Simulation summary

## Al5As3BN3 (#156), neutral B on the Al site (site 1 of 5), 48-atom cell
vdW-DF3-opt1 results
density of states N(E) averaged over approximately EF ± 0.4 eV: 0.120 states/eV per atom

## As2PY3 (#12)
BEEF-vdW results
density of states N(E) averaged over approximately EF ± 0.4 eV: 0.117 states/eV per atom

## Ir3Zr5 (#193)
BLYP results
density of states N(E) averaged over approximately EF ± 0.4 eV: 0.869 states/eV per atom

## La3N6W2 (#139), neutral B interstitial defect, 33-atom cell
optB88-vdW results
density of states N(E) averaged over approximately EF ± 0.4 eV: 0.267 states/eV per atom